Q: What does r2SCAN give for the (112) surface of FeCoP (Pnma)?
A: The surface energy γ is 1.68 J/m².

Q: What does r2SCAN give for the (210) face of TaVCo4 (F-43m)?
A: The surface energy γ is 2.86 J/m².

Q: What does r2SCAN give for the (101) face of SrAg2Au4 (I4/mmm)?
A: The surface energy γ is 0.90 J/m².

Q: What does r2SCAN give for the (001) face of Sc5Ge4 (Pnma) (remark: perhaps lowered by a distortion)?
A: The surface energy γ is 1.33 J/m².

Q: What does r2SCAN give for the (210) face of AsHS2 (Pna21)?
A: The surface energy γ is 0.07 J/m².

Task: estimate the r2SCAN+rVV10 result for the (001) surface of BaS3 (P-421m).
Answer: surface energy γ 0.56 J/m²

Task: estimate the r2SCAN result for the (001) face of CsTbTe4 (P4/nbm).
Answer: surface energy γ 0.25 J/m²

Task: estimate the r2SCAN result for the (0001) face of DyFe2Al (P-3m1).
Answer: surface energy γ 1.73 J/m²

Q: What does r2SCAN give for the (111) face of SiAsN3 (P21) (remark: may be polar)?
A: The surface energy γ is 1.64 J/m².

Q: What does r2SCAN give for the (100) face of cobalt diarsenide (CoAs2) (P21/c) (no spin)?
A: The surface energy γ is 1.10 J/m².

Task: estimate the r2SCAN result for the (114) face of VCo4Ga3 (I4/mmm).
Answer: surface energy γ 1.96 J/m²

Q: What does LDA give for the (112) face of Zr3SiO8 (I-42m)?
A: The surface energy γ is 1.68 J/m².

Task: estimate the r2SCAN result for the (101) face of Cd2SnSiP4 (I-4).
Answer: surface energy γ 0.83 J/m²

Q: What does r2SCAN give for the (211) surface of Rb6MgCl8 (Fm-3m)?
A: The surface energy γ is 0.24 J/m².

Task: estimate the r2SCAN+rVV10 result for the (221) surface of K2Te3 (Cmc21).
Answer: surface energy γ 0.30 J/m²

Q: What does r2SCAN give for the (31-1) face of NaP4N7 (C2/c) (remark: perhaps lowered by a distortion)?
A: The surface energy γ is 1.57 J/m².

Task: estimate the r2SCAN result for the (11-20) surface of Li3CuF6 (R-3).
Answer: surface energy γ 0.43 J/m²

Task: estimate the r2SCAN+rVV10 result for the (001) face of CuGa3P2Se2 (P-4m2).
Answer: surface energy γ 0.52 J/m²

Task: estimate the r2SCAN result for the (210) face of thiospinel MnSc2S4.
Answer: surface energy γ 0.80 J/m²

Q: What does r2SCAN give for the (001) face of ScReAl (Imma)?
A: The surface energy γ is 2.03 J/m².

Q: What does r2SCAN give for the (010) face of Mn8Ge (Fmmm)?
A: The surface energy γ is 1.50 J/m².

Q: What does r2SCAN give for the (201) surface of Ca4Au5Ge3 (Cm)?
A: The surface energy γ is 0.94 J/m².

Task: estimate the r2SCAN+U result for the (001) face of NiGaCrO4 (P4122).
Answer: surface energy γ 1.73 J/m²

Q: What does r2SCAN+rVV10 give for the (01-18) face of Ca4S3 (R-3m)?
A: The surface energy γ is 0.59 J/m².

Task: estimate the r2SCAN result for the (001) face of Sr4Ga3Ge (Amm2).
Answer: surface energy γ 0.39 J/m²

Q: What does r2SCAN give for the (20-1) face of dibismuth trisulfate (Bi2(SO4)3) (C2/c)?
A: The surface energy γ is 0.27 J/m².

Task: estimate the r2SCAN+rVV10 result for the (-111) face of Na13Cd2 (P-1).
Answer: surface energy γ 0.31 J/m²

Q: What does r2SCAN give for the (111) face of CuV2Te4 (Pm)?
A: The surface energy γ is 0.38 J/m².

Q: What does r2SCAN give for the (112) face of Ag2Cu2O3 (I41/amd)?
A: The surface energy γ is 0.94 J/m².

Task: estimate the r2SCAN result for the (221) face of Ta3Be2 (P4/mbm).
Answer: surface energy γ 3.16 J/m²

Task: estimate the r2SCAN result for the (21-30) surface of Ti4Al3 (P6/mmm).
Answer: surface energy γ 2.12 J/m²

Q: What does r2SCAN give for the (11-1) surface of La4Al2O9 (P21/c)?
A: The surface energy γ is 1.10 J/m².